{"formula": "cubic boron arsenide", "case": "point defect S_As", "xc": "DD-RSH-CAM", "nearest-neighbour distance dNN of S (neighbour: B), charge 0 [Å]": 1.95, "sulfur displacement from the lattice site in the 0 charge state [Å]": 0.13}
{"formula": "F on O's site in amorphous In-Ga-Zn oxide (In:Ga:Zn = 1:2:1)", "case": "at an O site originally bonded to Zn at 1.93 Å, Zn at 1.94 Å, Zn at 2.01 Å, Ga at 2.02 Å", "xc": "HSE06 (relaxed in HSE06)", "remark": "a learned potential made the glass; not checked against measurements; one site in one model", "trap depth Ec − Et (1+/1-) [eV]": -0.69}